trigonal CdHfN$_{2}$ (space group P3m1, no. 156) by AK13 -> directionally averaged hole effective mass (harmonic mean) 0.470 m_0
ScZr5Zn4 (space group P4/mmm), (110) surface, 4.6 Å film by r2SCAN -> density of states within about 0.2 eV of the Fermi energy 1.048 states/eV per atom
orthorhombic ScZrGa$_{4}$ (space group Imm2, no. 44), (010)-oriented surface, film 6.6 angstroms in thickness by r2SCAN -> γ$_{surf}$ 1.6 J m-2
rhombohedral Cr$_{2}$GaC (space group R-3m, no. 166), (11-20)-oriented surface, film 5.7 angstroms in thickness by r2SCAN (remark: doubtful: it includes the strain energy of another functional's geometry) -> γ$_{surf}$ 1.9 J m-2
Ti3NiAg2Al15 (space group Cm) by rev-vdW-DF2 (remark: doubtful: it includes the strain energy of another functional's geometry) -> energy relative to the composition-weighted average of TiNiAl$_{5}$ and TiAgAl$_{5}$ in their R3m forms 10.84 meV per atom
monoclinic Sr$_{4}$RhAg (space group C2/c, no. 15), (001)-oriented surface, film 11.5 angstroms in thickness by r2SCAN -> average nearest-neighbor distance ⟨d$_{NN}$⟩ 3.015 Å, geometric slab thickness excluding atomic radii 10.59 Å, minimum atomic pair distance r$_{min}$ 2.708 Å
Ti3Ta2NbRu6 (space group Fmm2), Hf substituting for Ti (site 3 of 3), 1 in 6 by r2SCAN -> energy of substitution 0.2 eV
tetragonal TiWN (space group I4$_{1}$md, no. 109), N-site P, 1 of 10 replaced by r²SCAN+rVV10 -> density of states within about 0.4 eV of the Fermi energy 0.520 states/eV per atom
cubic MgZrPtPd (space group F-43m, no. 216), neutral Pt antisite on the Zr site, 32 atoms/cell by HISS -> density of states within about 0.4 eV of the Fermi energy 0.443 states/eV per atom
rhombohedral Hf$_{2}$CSb (space group R-3m, no. 166), Sb-site Ge, 1 of 7 replaced by HSE06 -> energy of substitution 0.0 eV
tetragonal Ca$_{2}$Ni$_{3}$ZnSi$_{4}$ (space group P-4m2, no. 115), neutral Si monovacancy (site 3 of 3), 30 atoms/cell by PBEsol -> density of states within about 0.4 eV of the Fermi energy 0.476 states/eV per atom
IrPTe (space group P21/c), Sb substituting for P, 1 in 8 by GW (G0W0 from r²SCAN) -> theoretical largest spacing between adjacent energy levels near the Fermi level 1.254 eV, theoretical gap between the highest occupied and lowest unoccupied levels 1.254 eV
PbSnSSe (space group R3m), (11-20) surface, 4.2 Å film by LDA (remark: doubtful: the cells may differ in a second way, such as a distortion that only some of them made, so their differences needn't come from the stated change) -> ionization potential (IP) 4.7 eV
orthorhombic Cu$_{2}$CdSiTe$_{4}$ (space group Fmm2, no. 42) by r2SCAN -> directionally averaged hole effective mass (harmonic mean) 0.195 m_0
orthorhombic CsCdZn$_{3}$As$_{3}$ (space group Pmm2, no. 25), neutral As monovacancy (next to 2 Cd and 6 Zn), vs. pure elements, 32 atoms/cell by optPBE-vdW (remark: doubtful: it includes the strain energy of another functional's geometry) -> formation enthalpy 0.7 eV
Ga4NP2As (space group Pm), neutral As-on-P antisite (site 2 of 2), 32-atom cell, from the pure elements by SCAN+rVV10 (remark: doubtful: it includes the strain energy of another functional's geometry) -> formation enthalpy 0.3 eV
cubic NaAg$_{3}$ZrSe$_{4}$ (space group P-43m, no. 215) by BLYP -> Poisson's ratio (Voigt–Reuss–Hill average) 0.302, longitudinal wave speed c$_{L}$ in a polycrystal 2.896 km s⁻¹, polycrystalline transverse sound velocity 1.543 km s⁻¹, θ$_{D}$ from elastic constants 163.8 K
Sr3Al3SiGeNbO14 (space group P3) by SevenNet-0 (machine-learned potential) -> polycrystalline shear modulus in the Voigt-Reuss-Hill approximation 44.68 GPa, Hill-averaged Young's modulus 115.3 GPa, maximum zone-centre vibrational frequency of the computational cell 962.5 cm^-1, Poisson's ratio (Voigt–Reuss–Hill average) 0.290, longitudinal wave speed c$_{L}$ in a polycrystal 6.083 km s⁻¹, polycrystalline transverse sound velocity 3.306 km s⁻¹
TaGaOCl4 (space group C2) by r2SCAN (remark: doubtful: it includes the strain energy of another functional's geometry) -> E$_{f}$ -1.7 eV/atom
AgCu5P (space group P4/mmm), neutral Cu vacancy (12-fold site), 28-atom cell by HSE06 -> density of states within about 0.4 eV of the Fermi energy 0.266 states/eV per atom
rhombohedral ScHf$_{2}$Zr$_{4}$ (space group R-3m, no. 166), (11-20)-oriented surface, film 7.9 angstroms in thickness by PBEsol -> work function 3.2 eV
monoclinic SiTe (space group C2, no. 5), free-standing 2D crystal, 3-layer by r²SCAN+D3(BJ) -> electron affinity 3.7 eV
YRhZn, (10-10) film, about 12 Å thick (on the ordered crystal's own axes), with Pd for the outermost Rh by PBEsol -> work function 3.2 eV
Mn3B2 (space group P4/mbm), neutral B vacancy, 40-atom cell by r2SCAN -> density of states within about 0.4 eV of the Fermi energy 0.575 states/eV per atom, near-E$_{F}$ spin polarization 40.98 %, maximum site-projected spin moment 2.485 μB
tetragonal Ca$_{2}$Pt$_{4}$ZnSi$_{3}$ (space group P-4m2, no. 115) by WC -> density of states within about 0.4 eV of the Fermi energy 0.511 states/eV per atom
tetragonal Hf$_{5}$CN$_{4}$ (space group I4/mmm, no. 139), neutral Hf monovacancy (next to 4 C and 2 N), vs. pure elements, 50 atoms/cell by HSE06 (remark: doubtful: it includes the strain energy of another functional's geometry) -> formation enthalpy 5.2 eV
cubic ScPt$_{7}$ (space group Fm-3m, no. 225), neutral Sc monovacancy, 32 atoms/cell by r2SCAN -> mean outward displacement of first-shell atoms from the defect site -0.033 Å, greatest distance moved by any host atom 0.033 Å
orthorhombic Ba$_{3}$Sr$_{5}$Mg (space group Imm2, no. 44) by PET-MAD-S 1.6 (machine-learned potential) -> polycrystalline shear modulus in the Voigt-Reuss-Hill approximation 6.73 GPa, Hill-averaged Young's modulus 17.25 GPa, maximum zone-centre vibrational frequency of the computational cell 112.1 cm^-1, energy relative to the composition-weighted average of Ba$_{8}$Mg and Sr$_{8}$Mg in their I4/mmm forms 13.27 meV per atom, Poisson's ratio (Voigt–Reuss–Hill average) 0.282, longitudinal wave speed c$_{L}$ in a polycrystal 2.706 km s⁻¹
PtNiCu2 (space group P4/mmm), neutral Ni vacancy, 32-atom cell by PBEsol -> density of states within about 0.4 eV of the Fermi energy 1.271 states/eV per atom, net μ$_{spin}$ per cell 0.002 μB, maximum site-projected spin moment 0.001 μB
Au4Sn2Sb (space group P21/m), Ga substituting for Au (7-fold site), 1 in 16 by r2SCAN -> energy of substitution 0.3 eV
triclinic La$_{2}$ScFeO$_{6}$ (space group P-1, no. 2) by HSE06 (remark: not the ground state; doubtful) -> theoretical largest spacing between adjacent energy levels near the Fermi level 3.354 eV
rutile HfO$_{2}$ by r2SCAN -> theoretical VBM–CBM gap 4.5 eV; vs measured: HfO2 (phase not stated): band gap = 5.5 eV